Calculated properties

formula	space group	functional	exfoliation energy by the RPA [meV/Å²]
Zn2P2Se6	C2/m, No. 12	the RPA on parting layers (on PBEsol's orbitals, with r²SCAN+rVV10's spacing and relaxation)	15.4